First-principles data

| formula | space group | case | expt. | method | remark | result |
|---|---|---|---|---|---|---|
| Hg5In2Te8 | #119 | Ag substituting for Hg (site 1 of 2), 1 in every 10 substituted | - | PBEsol | doubtful | substitutional energy 0.57 eV |
| In3GaN4 | R3m | (11-20) surface, 5.2 Å film | - | HSE06 | - | E_vac − E_VBM 5.70 eV |
| chalcopyrite In0.5Ga0.5Sb | - | - | In0.5Ga0.5Sb (alloy, F-43m): band gap 0.34 eV | PBE+D3(BJ) | - | computed E_gap 0.00 eV |
| Mo2Pt3Pd | Pmm2 | (110) surface, 4.5 Å film | - | PBEsol | - | work function 5.19 eV |